First-principles data

| Compound | Symmetry | Case | Method | Remark | Energy relative to the C2/m order with 25% unlike pairs [meV/atom] |
|---|---|---|---|---|---|
| HfZrO₄ (HZO) | C2/m, no. 12 | ordered, space group C2/m, 75% unlike pairs | WC | doubtful: it includes the strain energy of another functional's geometry | 0.447 |